## AlBiO2Te (I4mm)
MACE-MPA-0 (machine-learned potential) results
lowest optical phonon at the zone centre (negative if imaginary): 72.64 cm⁻¹

## CaNi5 (P6/mmm)
PBEsol results
magnetic moment: 0.36 μB per atom

## Nb3AsP2 (C2)
PBEsol results
shear modulus (Hill average): 110.3 GPa
Young's modulus (Hill average): 278.1 GPa
Poisson's ratio (Hill average): 0.260
longitudinal speed of sound in a polycrystal: 6.900 km/s
transverse speed of sound in a polycrystal: 3.927 km/s
elastic Debye temperature: 514.9 K

## Mn6GaSnC2 (P4/mmm)
WC results
density of states within about 0.2 eV of the Fermi level: 0.756 states/eV per atom
spin polarisation near the Fermi level: -42.01 %
largest spin moment on one atom: 1.156 μB